First-principles data

Within r²SCAN+rVV10, Sr3O2Te [Immm] is found to have a density of 4.94 g cm⁻³, an E_compound − E_competing phases of 31 meV atom⁻¹ and an atomization energy per atom of 5.00 eV atom⁻¹.
Within HSE, Na4Al3Ge3O12(OH) [R3c] is found to have a calculated direct band gap of 5.35 eV and a calculated E_g (with SOC) of 5.34 eV.